Simulation summary

[rev-vdW-DF2] AlH(CH3)* on Al3Ta(110) (Al-terminated) with 5.7 I per nm² pre-adsorbed, 1.4 nm² cell (remark: the layer rearranges into a higher form than its reference, and a lower one may exist; an adsorbed state may be short-lived): Al-H bond length within the adsorbate = 1.89 Å